Calculations on CuAu-ordered In<sub>0.5</sub>Ga<sub>0.5</sub>P with HSE06@PBE yield a theoretical band gap of 1.75 eV. Experiment gives In0.5Ga0.5P (alloy, F-43m) a band gap of 1.98 eV.

With PBEsol, we obtain for orthorhombic Nb1 O4 Y1 (Cmmm, no. 65) (on the lattice of BiNbO4) a mean distance to the nearest neighbour of 2.060 Å and a mean distance from the Y site to its 6 nearest neighbours of 2.298 Å.

With optB86b-vdW, we obtain for orthorhombic As4 Cd2 Sb1 Ta1 (Pmm2, no. 25) a theoretical band gap of 0.00 eV.

With r2SCAN, we obtain for Fe3GaP (Pm-3m) a density of states within about 0.2 eV of the Fermi level of 0.471 states/eV per atom, a spin polarisation near the Fermi level of -24.91 % and a largest spin moment on one atom of 2.209 μB.

Calculations on a sheet of Ga4 In2 S3 Se3 with PBEsol (remark: doubtful) yield a shortest distance from Ga to its first shell of neighbours of 2.304 Å.

Calculations on hexagonal N3 Ta2 W1 (P-6m2, no. 187) with PBEsol yield a density of 15.55 g/cm³, a mean distance to the nearest neighbour of 2.200 Å, a lattice constant a of 2.905 Å, a lattice constant c of 8.587 Å and a mean distance from the Ta site to its 6 nearest neighbours of 2.214 Å.

With PBEsol, we obtain for rhombohedral ordered Cd<sub>0.5</sub>Hg<sub>0.5</sub>S<sub>0.5</sub>Se<sub>0.5</sub> (R3m, no. 160) (-1% uniaxial strain along [0001]) a lowest optical phonon at the zone centre (negative if imaginary) of 27.45 cm⁻¹.

Calculations on rhombohedral P2 Rh1 Zn1 (R3m, no. 160) with PBEsol yield a density of states within about 0.2 eV of the Fermi level of 0.429 states/eV per atom and a mean Fermi velocity of 6.065 10⁵ m/s.

Calculations on tetragonal Ag1 Al1 Co1 Ti1 (P4mm, no. 99) with PBE (remark: without LO-TO splitting) yield a highest zone-center phonon frequency of 301 cm⁻¹.

With LDA, we obtain for Ta2O4Se (C2/m) (at 6 GPa) a density of states within about 0.2 eV of the Fermi level of 0.265 states/eV per atom.

With EAM (force field), we obtain for orthorhombic Ni5 Pd2 Pt1 (Cmmm, no. 65) a bulk modulus of 180 GPa.

Calculations on rhombohedral As1 F1 Hg2 (R3m, no. 160) (at 1 GPa) with PBE yield a lattice constant a of 4.452 Å, a lattice constant c of 18.02 Å, a density of 7.976 g/cm³, a mean distance to the nearest neighbour of 2.533 Å, a shortest distance from As to its first shell of neighbours of 2.565 Å and a longest distance from As to its first shell of neighbours of 2.585 Å.

Calculations on monoclinic Ge1 O6 Si2 (C2, no. 5) with GW (G0W0 from PBEsol) yield a theoretical smallest direct gap of 8.036 eV.

With HSE06@PBE, we obtain for BiAlO3 (R3m) (+1% biaxial strain in the (0001) plane) a theoretical smallest direct gap of 4.058 eV.

With PBEsol, we obtain for tetragonal Bi2 Cl1 O4 Y1 (P4/mmm, no. 123) a lowest optical phonon at the zone centre (negative if imaginary) of 56.73 cm⁻¹, a mean electronic relative permittivity of 5.758 and a long-wavelength refractive index (mean over directions) of 2.400.

Calculations on orthorhombic Co2 Mn1 Ni1 (Pmma, no. 51) with TPSS yield a theoretical band gap of 0.00 eV.